Sr2MgPd3Sn4 (P-4m2)
functional: r2SCAN
worst-axis ρ$_{0λ}$: 25.0 ×10⁻¹⁶ Ω m²

CrTeSe (P21/m)
functional: r²SCAN+rVV10
worst-axis ρ$_{0λ}$: 35.4 ×10⁻¹⁶ Ω m²
transport spin polarization P$_{t}$: 11 %